Calculated properties

| formula | system | method | remark | diagonal component of the surface stress tensor along the 5.21 Å cell edge (tension positive) [N/m] | surface stress τ transverse to the 5.21 Å unit-cell edge (τ > 0 tensile) [N/m] | magnitude of the surface stress fxy (x along the 5.21 Å cell edge) [N/m] |
|---|---|---|---|---|---|---|
| a free-standing (-101) film of 8 cation layers cut from monoclinic (P21/c) Hf0.5Zr0.5O2 | Hf and Zr in alternate planes, with 1 × (O added as a peroxide) on each face per 35 Å² cell | r²SCAN+rVV10 | not checked against measurements | 0.18 | 0.89 | 0.17 |